Relaxed structures from a DFT study of O on As's site at the B core of the 90° Shockley partial in BAs (F-43m)

They can include metastable forms and reference structures, such as a clean host or a free molecule. Learned potentials proposed many of the starting structures, and made any amorphous part.

The defect in the dipole's cell (As287B288O, charge +1), relaxed in r2SCAN:
576
Lattice="16.5858 -16.6472 0.0114 18.557 16.6472 -0.0169 0 0 13.5337" pbc="T T T"
As 17.329 -14.204 0.022
B 19.241 -13.495 0.022
As 13.288 -11.441 0.015
As 19.154 -11.424 0.015
B 15.24 -10.737 0.017
B 21.071 -10.704 0.01
As 9.284 -8.677 0.014
As 15.205 -8.656 0.013
As 21.041 -8.651 0.007
B 17.163 -7.967 0.012
As 17.181 -5.891 0.012
As 22.987 -5.917 0.002
B 24.933 -5.26 0.018
B 7.257 -5.167 0.009
B 13.266 -5.175 0.007
B 19.144 -5.204 0.008
As 24.965 -3.209 0.029
As 30.644 -3.227 -0.003
As 7.19 -3.076 0.002
As 13.342 -3.088 0.008
As 19.224 -3.13 0.008
B 3.213 -2.428 0.023
B 15.356 -2.416 0.009
B 21.195 -2.449 0.001
As 15.572 -0.342 0.022
B 0.985 0.354 0.032
B 17.556 0.351 0.004
As 17.788 2.424 0.008
As 29.998 2.377 0.015
As 6.491 2.489 0.005
As 12.062 2.553 0.023
B 25.822 3.016 0.035
B 19.775 3.125 0.007
B 31.939 3.129 0.009
B 13.999 3.178 0.009
As 25.848 5.135 0.014
As 14.076 5.227 0.01
As 19.882 5.204 0.011
B 27.84 5.848 0.004
B 16.019 5.905 0.008
B 21.866 5.881 0.011
As 10.256 7.976 -0.006
As 16.059 7.964 0.02
As 21.896 7.965 0.01
B 12.199 8.636 0.017
B 23.869 8.658 0.011
As 12.185 10.674 0.033
As 17.976 10.726 0.015
As 23.858 10.755 0.003
B 14.108 11.37 -0.002
B 19.91 11.433 0.003
As 19.837 13.509 0.002
B 15.944 14.173 -0.006
B 26.906 -2.583 0.108
As 2.988 -0.337 0.064
B 6.742 0.394 0.076
B 17.997 8.659 0.064
B 11.604 0.57 0.296
As 27.213 -0.588 0.41
B 9.951 0.565 0.991
As 29.489 -0.555 1.544
As 9.325 2.54 1.524
B 10.285 -5.122 1.648
As 10.305 -3.005 1.588
B 7.363 5.967 1.641
As 14.409 -14.212 1.709
B 16.335 -13.499 1.712
As 16.239 -11.427 1.707
As 22.04 -11.397 1.692
B 12.259 -10.781 1.706
B 18.175 -10.731 1.706
As 12.24 -8.67 1.698
As 18.139 -8.66 1.702
As 23.93 -8.65 1.676
B 8.299 -7.958 1.708
B 14.215 -7.969 1.705
B 20.08 -7.963 1.7
B 25.872 -8.004 1.692
As 25.872 -5.976 1.704
As 14.231 -5.875 1.705
As 20.096 -5.899 1.699
As 8.295 -5.835 1.694
B 16.214 -5.196 1.704
B 22.045 -5.22 1.695
As 22.112 -3.154 1.696
As 4.244 -3.099 1.717
As 16.294 -3.116 1.707
B 29.7 -2.581 1.695
B 24.063 -2.492 1.713
B 6.2 -2.363 1.728
B 12.388 -2.354 1.682
B 18.284 -2.431 1.699
As 18.479 -0.358 1.689
As 24.237 -0.409 1.681
B 20.479 0.337 1.669
B 33.23 0.35 1.683
B 14.693 0.363 1.725
As 14.895 2.438 1.703
As 20.742 2.41 1.685
As 3.64 2.456 1.706
B 28.873 2.984 1.703
B 16.857 3.125 1.7
B 22.778 3.076 1.695
B 5.518 3.195 1.687
B 11.176 3.306 1.684
As 28.83 5.121 1.693
As 16.959 5.197 1.702
As 22.859 5.168 1.694
As 11.203 5.309 1.693
B 24.862 5.835 1.718
B 13.142 5.935 1.699
B 18.916 5.901 1.706
As 13.165 7.971 1.713
As 24.885 7.955 1.695
B 15.103 8.655 1.714
B 20.914 8.669 1.705
As 15.074 10.709 1.704
As 20.907 10.751 1.698
B 16.995 11.409 1.707
B 22.862 11.461 1.695
As 16.92 13.483 1.693
B 18.828 14.201 1.69
As 18.615 16.292 1.698
B 27.803 -5.32 1.753
As 27.798 -3.293 1.797
As 12.727 -0.284 1.767
B 3.963 0.377 1.767
As 26.739 2.314 1.774
As 18.961 7.973 1.841
As 6.032 -0.264 1.867
B 26.192 0.284 1.937
As 9.845 -0.237 3.026
B 8.348 3.277 3.247
B 9.408 -2.297 3.289
As 32.275 -0.376 3.341
B 23.302 0.303 3.344
B 30.233 0.314 3.315
As 8.328 5.298 3.312
As 17.333 -14.201 3.403
B 19.243 -13.49 3.406
As 13.284 -11.447 3.396
As 19.153 -11.425 3.397
B 15.238 -10.743 3.397
B 21.073 -10.721 3.391
As 9.287 -8.681 3.396
As 15.205 -8.661 3.395
As 21.038 -8.665 3.389
B 11.256 -7.951 3.385
B 17.164 -7.97 3.394
B 22.969 -7.982 3.376
As 17.182 -5.895 3.393
As 22.972 -5.943 3.386
As 11.26 -5.833 3.368
B 24.913 -5.317 3.39
B 13.255 -5.16 3.398
B 19.143 -5.205 3.391
B 7.32 -5.103 3.396
As 24.927 -3.299 3.396
As 30.638 -3.205 3.407
As 13.309 -3.065 3.406
As 19.223 -3.134 3.389
As 7.301 -2.968 3.391
B 3.197 -2.427 3.399
B 15.34 -2.412 3.403
B 21.186 -2.45 3.385
As 21.351 -0.375 3.369
As 2.97 -0.336 3.415
As 15.549 -0.34 3.439
B 17.56 0.339 3.407
B 0.993 0.36 3.39
B 11.787 0.394 3.442
As 17.789 2.412 3.389
As 23.717 2.361 3.412
As 29.966 2.387 3.376
As 12.02 2.479 3.371
As 6.467 2.557 3.393
B 13.968 3.138 3.391
B 19.783 3.083 3.393
B 31.927 3.119 3.377
As 25.849 5.127 3.432
As 14.054 5.203 3.392
As 19.907 5.196 3.37
B 27.844 5.84 3.395
B 16.002 5.888 3.386
B 21.893 5.874 3.401
B 10.247 5.969 3.376
As 10.243 7.993 3.384
As 16.038 7.953 3.428
As 21.93 7.967 3.366
B 12.181 8.638 3.398
B 23.929 8.688 3.392
As 12.184 10.67 3.42
As 17.962 10.735 3.423
As 23.897 10.795 3.379
B 14.096 11.386 3.396
B 19.9 11.436 3.378
As 19.828 13.511 3.382
B 15.932 14.193 3.374
B 26.825 -2.594 3.506
B 25.816 3.008 3.477
B 6.923 0.562 3.692
B 17.986 8.653 3.745
As 26.514 -0.592 3.81
B 8.568 0.556 4.401
As 24.225 -0.566 4.929
As 9.185 2.521 4.926
As 10.292 -3.005 5.04
B 33.218 0.35 5.047
B 7.37 5.955 5.03
As 14.393 -14.214 5.089
B 16.327 -13.505 5.094
As 16.234 -11.432 5.091
As 22.038 -11.389 5.091
B 12.284 -10.748 5.088
B 18.171 -10.736 5.09
As 12.255 -8.653 5.079
As 18.134 -8.665 5.087
As 23.934 -8.653 5.065
B 8.305 -7.963 5.09
B 14.224 -7.96 5.085
B 20.075 -7.973 5.082
B 25.87 -7.987 5.088
As 25.871 -5.957 5.097
As 14.239 -5.874 5.083
As 20.087 -5.913 5.083
As 8.295 -5.841 5.085
B 27.805 -5.305 5.124
B 16.221 -5.196 5.085
B 22.031 -5.243 5.077
B 10.28 -5.124 5.066
As 22.081 -3.194 5.078
As 4.226 -3.106 5.085
As 16.304 -3.12 5.086
B 24.021 -2.579 5.074
B 29.658 -2.504 5.087
B 6.166 -2.365 5.082
B 12.338 -2.351 5.12
B 18.292 -2.431 5.083
As 18.492 -0.357 5.091
As 29.479 -0.41 5.056
B 20.473 0.335 5.071
B 3.844 0.374 5.12
B 14.571 0.358 5.145
As 14.866 2.424 5.091
As 20.738 2.404 5.083
As 3.637 2.463 5.088
B 16.841 3.074 5.082
B 22.754 3.091 5.084
B 28.954 3.089 5.096
B 5.521 3.214 5.09
B 11.123 3.175 5.059
As 11.168 5.233 5.063
As 16.926 5.168 5.081
As 22.864 5.173 5.084
As 28.882 5.176 5.083
B 18.909 5.523 5.079
B 13.111 5.901 5.081
B 24.857 5.857 5.101
As 13.114 7.951 5.088
As 24.891 7.965 5.086
O 18.502 8.308 5.079
B 15.032 8.635 5.079
B 21.26 8.796 5.078
As 15.064 10.699 5.078
As 20.899 10.776 5.074
B 16.974 11.466 5.075
B 22.89 11.459 5.075
As 16.909 13.517 5.07
B 18.831 14.209 5.072
As 18.63 16.299 5.06
As 27.796 -3.274 5.16
As 5.798 -0.283 5.173
As 12.492 -0.264 5.241
As 26.988 2.348 5.165
B 27.528 0.307 5.326
As 8.675 -0.265 6.405
B 17.989 8.659 6.413
B 9.139 -2.326 6.665
As 21.429 -0.383 6.731
B 23.481 0.303 6.701
B 30.41 0.309 6.717
As 23.756 2.37 6.746
B 8.345 3.256 6.66
As 8.319 5.283 6.717
As 16.043 7.962 6.732
As 17.967 10.741 6.729
As 17.329 -14.202 6.79
B 19.241 -13.494 6.79
As 13.288 -11.44 6.784
As 19.154 -11.423 6.783
B 15.241 -10.737 6.785
B 21.071 -10.704 6.778
As 9.289 -8.677 6.786
As 15.205 -8.655 6.78
As 21.041 -8.65 6.775
B 11.261 -7.962 6.769
B 17.164 -7.967 6.78
B 22.977 -7.965 6.761
As 11.274 -5.855 6.751
As 17.181 -5.891 6.779
As 22.987 -5.917 6.771
B 24.932 -5.26 6.787
B 7.268 -5.163 6.778
B 13.267 -5.176 6.775
B 19.144 -5.205 6.776
As 24.964 -3.21 6.797
As 30.639 -3.221 6.763
As 7.194 -3.073 6.77
As 13.341 -3.09 6.776
As 19.224 -3.131 6.777
B 21.196 -2.453 6.768
B 3.214 -2.423 6.792
B 15.355 -2.42 6.776
As 32.352 -0.368 6.751
As 2.988 -0.333 6.832
As 15.569 -0.346 6.79
B 17.554 0.339 6.772
B 0.985 0.358 6.799
B 6.743 0.394 6.845
As 17.783 2.411 6.779
As 29.997 2.379 6.783
As 6.49 2.488 6.772
As 12.057 2.551 6.79
B 25.825 3.014 6.802
B 19.775 3.086 6.765
B 31.939 3.13 6.777
B 13.994 3.173 6.776
As 25.854 5.133 6.785
As 14.068 5.222 6.772
As 19.902 5.196 6.789
B 27.844 5.847 6.772
B 10.246 5.946 6.753
B 16.011 5.902 6.775
B 21.886 5.871 6.76
As 10.243 7.977 6.764
As 21.92 7.958 6.79
B 12.177 8.638 6.785
B 23.913 8.67 6.774
As 12.177 10.677 6.799
As 23.869 10.762 6.775
B 14.098 11.377 6.762
B 19.905 11.441 6.773
As 19.836 13.518 6.765
B 15.935 14.191 6.762
B 26.905 -2.583 6.876
B 11.602 0.568 7.064
As 27.212 -0.588 7.178
B 9.95 0.564 7.76
As 29.489 -0.555 8.312
As 9.325 2.54 8.293
As 18.961 7.973 8.318
As 23.93 -8.65 8.447
B 10.286 -5.122 8.416
As 10.306 -3.005 8.357
B 12.388 -2.354 8.45
B 20.479 0.338 8.432
B 7.363 5.967 8.41
B 15.103 8.656 8.448
B 16.995 11.408 8.445
As 16.92 13.482 8.446
As 14.409 -14.212 8.478
B 16.335 -13.499 8.481
As 16.239 -11.427 8.475
As 22.04 -11.397 8.46
B 12.259 -10.781 8.475
B 18.175 -10.731 8.473
As 12.24 -8.67 8.467
As 18.139 -8.66 8.47
B 8.298 -7.958 8.476
B 14.215 -7.969 8.474
B 20.08 -7.963 8.468
B 25.872 -8.004 8.465
As 25.872 -5.976 8.474
As 14.231 -5.875 8.473
As 20.096 -5.899 8.468
As 8.295 -5.834 8.466
B 27.803 -5.32 8.523
B 16.214 -5.196 8.472
B 22.045 -5.22 8.464
As 22.112 -3.154 8.466
As 4.244 -3.098 8.484
As 16.294 -3.116 8.476
B 29.7 -2.581 8.464
B 24.063 -2.492 8.482
B 6.2 -2.362 8.497
B 18.284 -2.431 8.468
As 18.479 -0.357 8.461
As 24.237 -0.409 8.45
As 12.727 -0.284 8.535
B 3.964 0.377 8.536
B 14.693 0.363 8.493
B 33.23 0.35 8.452
As 26.739 2.314 8.544
As 14.895 2.438 8.469
As 20.742 2.41 8.462
As 3.64 2.456 8.474
B 28.873 2.984 8.472
B 16.857 3.125 8.469
B 22.778 3.077 8.456
B 5.518 3.195 8.455
B 11.176 3.306 8.451
As 28.83 5.121 8.463
As 16.959 5.197 8.461
As 22.859 5.169 8.465
As 11.203 5.309 8.459
B 24.862 5.835 8.482
B 13.142 5.935 8.464
B 18.916 5.902 8.455
As 13.165 7.971 8.464
As 24.885 7.956 8.477
B 20.914 8.67 8.453
As 15.074 10.709 8.457
As 20.907 10.751 8.458
B 22.862 11.461 8.463
B 18.828 14.2 8.457
As 18.615 16.292 8.464
As 27.798 -3.293 8.567
As 6.033 -0.264 8.635
B 26.192 0.284 8.705
As 9.845 -0.237 9.794
B 8.349 3.278 10.015
B 22.97 -7.982 10.145
As 11.259 -5.832 10.136
B 9.406 -2.297 10.057
As 21.348 -0.368 10.139
As 32.28 -0.387 10.11
B 23.301 0.307 10.111
B 30.236 0.31 10.084
As 29.967 2.384 10.144
As 12.024 2.481 10.138
B 31.927 3.118 10.145
As 19.888 5.205 10.149
As 8.331 5.299 10.08
B 10.252 5.969 10.143
As 16.054 7.956 10.14
As 21.905 7.975 10.148
B 17.993 8.654 10.094
As 17.972 10.722 10.137
B 19.905 11.427 10.149
As 19.828 13.503 10.146
B 15.941 14.175 10.142
As 17.333 -14.203 10.171
B 19.242 -13.491 10.174
As 13.283 -11.448 10.164
As 19.153 -11.425 10.165
B 15.238 -10.743 10.165
B 21.073 -10.721 10.159
As 9.281 -8.68 10.167
As 15.205 -8.661 10.163
As 21.039 -8.665 10.158
B 11.253 -7.951 10.153
B 17.163 -7.97 10.161
As 17.182 -5.894 10.161
As 22.973 -5.943 10.154
B 24.914 -5.317 10.159
B 13.255 -5.159 10.165
B 19.143 -5.204 10.158
B 7.309 -5.107 10.165
As 24.928 -3.299 10.165
As 30.643 -3.212 10.173
As 13.31 -3.064 10.174
As 19.222 -3.133 10.157
As 7.297 -2.97 10.159
B 3.196 -2.432 10.168
B 15.341 -2.409 10.171
B 21.185 -2.445 10.152
As 2.97 -0.34 10.182
As 15.552 -0.335 10.207
B 0.993 0.356 10.158
B 11.789 0.396 10.209
B 17.562 0.352 10.176
As 17.794 2.425 10.16
As 23.712 2.366 10.181
As 6.469 2.558 10.161
B 25.812 3.009 10.244
B 13.974 3.142 10.158
B 19.783 3.123 10.152
As 25.842 5.129 10.202
As 14.063 5.208 10.154
B 27.839 5.84 10.163
B 16.012 5.893 10.154
B 21.873 5.884 10.151
As 10.256 7.993 10.154
B 12.203 8.636 10.166
B 23.884 8.677 10.156
As 12.192 10.668 10.187
As 23.885 10.789 10.151
B 14.106 11.38 10.161
B 26.825 -2.594 10.275
B 6.924 0.563 10.461
As 26.514 -0.592 10.578
B 8.569 0.557 11.169
As 24.224 -0.563 11.696
As 9.188 2.522 11.693
As 12.254 -8.653 11.846
As 23.939 -8.653 11.832
B 20.074 -7.973 11.849
As 20.087 -5.913 11.85
B 22.03 -5.241 11.844
B 10.276 -5.124 11.833
As 22.08 -3.191 11.845
As 10.292 -3.005 11.807
B 24.021 -2.577 11.841
B 6.157 -2.367 11.849
B 18.292 -2.426 11.849
As 29.48 -0.413 11.822
B 33.22 0.344 11.814
B 20.469 0.351 11.838
As 20.726 2.423 11.85
B 16.855 3.124 11.849
B 11.128 3.177 11.826
As 11.177 5.236 11.83
As 16.96 5.199 11.848
As 28.879 5.175 11.85
B 13.123 5.9 11.848
B 18.922 5.895 11.846
B 7.372 5.954 11.797
As 18.961 7.968 11.845
B 15.099 8.636 11.846
B 20.916 8.659 11.845
As 15.077 10.69 11.845
As 20.902 10.74 11.841
B 16.997 11.405 11.842
B 22.853 11.446 11.842
As 16.926 13.482 11.837
B 18.836 14.199 11.839
As 18.63 16.291 11.827
As 14.394 -14.218 11.856
B 16.327 -13.507 11.861
As 16.233 -11.433 11.858
As 22.039 -11.389 11.858
B 12.282 -10.748 11.855
B 18.17 -10.736 11.857
As 18.134 -8.665 11.854
B 8.287 -7.964 11.857
B 14.223 -7.959 11.852
B 25.878 -7.988 11.854
As 25.875 -5.958 11.863
As 14.239 -5.873 11.85
As 8.29 -5.842 11.852
B 27.811 -5.308 11.891
B 16.22 -5.194 11.852
As 27.799 -3.276 11.927
As 4.223 -3.119 11.851
As 16.305 -3.118 11.853
B 29.663 -2.509 11.854
B 12.339 -2.348 11.887
As 18.491 -0.352 11.858
As 5.797 -0.285 11.939
B 3.844 0.372 11.887
B 14.577 0.371 11.912
As 26.986 2.349 11.932
As 14.882 2.44 11.858
As 3.637 2.461 11.855
B 22.744 3.102 11.85
B 28.954 3.087 11.863
B 5.521 3.214 11.857
As 22.843 5.185 11.851
B 24.842 5.86 11.867
As 13.156 7.949 11.855
As 24.868 7.967 11.853
As 12.496 -0.259 12.008
B 27.529 0.307 12.093
As 8.675 -0.266 13.172
B 9.136 -2.327 13.431
B 8.346 3.257 13.426
B 11.258 -7.961 13.535
B 22.978 -7.965 13.525
As 11.273 -5.854 13.516
As 21.427 -0.377 13.495
As 32.357 -0.379 13.516
B 23.479 0.307 13.467
B 30.414 0.304 13.483
As 23.751 2.375 13.511
As 8.323 5.283 13.483
B 10.251 5.947 13.518
